First-principles data

a single Au adatom at a B step (with a triangular microfacet) of Al(111); RPBE; E(step foot) − E(terrace) -0.642 eV